## amorphous SiO2 with 4.1 OH/nm², band of the bend of OH bonded to Si (the higher in wavenumber of 2 such; one mode per cell) at the reacting site after the step O-SiHCl2* + H2O → O-SiHCl(OH)* + HCl (earlier: SiHCl3 binds at O-H and loses Cl as HCl), in-plane cell area of 1.5 nm²
GGA-PBEsol results
remark: not checked against measurements; one small patch, and a learned potential made the glass; the product may have lower forms
IR intensity per cell with the field normal to the surface: 30 km/mol

## clean Si(001)-(2×1) surface, band of the bend of GeH bonded to three Si (2 modes per cell) at the reacting site after the step SiH4(g) → SiH3* + H* (at neighbouring atoms of two dimers in one row (bare Ge and bare Ge)), in-plane cell area of 2.4 nm²
GGA-PBEsol results
remark: not checked against measurements; the product may have lower forms; rough, from few k-points
IR band intensity per simulation cell (sum over both field directions parallel to the surface): 420 km/mol